DFT results

r²SCAN+rVV10 run on clean TiN(100), reaction MoCl5 → MoCl4* + Cl* at a full inhibitor layer of octylphosphonic acid (bound by OctPO3H2 → PC8H18O3* + ½ H2; 5.0 per nm²), surface cell area 1.78 nm² (remark: an unconfirmed saddle) finished: reacting Mo···Cl separation at the transition state = 3.01 Å, reacting Cl···Ti separation at the transition state = 2.92 Å
r²SCAN+rVV10 run on amorphous RuO2 film on Ru(0001) bearing 3.8 OH/nm² (model of the native oxide on Ru), reaction MoCl5 → MoCl4* + Cl* at a full inhibitor layer of acetylacetone (enol) (bound by Hacac + OH* → C5H7O2* + H2O; 2.5 per nm²), surface cell area 1.57 nm² (remark: one patch of a glass that a learned potential made) finished: reacting Mo···Cl separation at the transition state = 3.12 Å, reacting Cl···Ru separation at the transition state = 2.37 Å
r²SCAN+rVV10 run on bare Ta(110) surface, reaction MoCl5 → MoCl4* + Cl* at a full inhibitor layer of aniline (bound by aniline → C6H6N* + ½ H2; 2.4 per nm²), less one molecule per cell,, surface cell area 1.23 nm² finished: reacting Mo···Cl separation at the transition state = 3.21 Å, reacting Mo···Ta separation at the transition state = 3.19 Å, reacting Cl···Ta separation at the transition state = 3.59 Å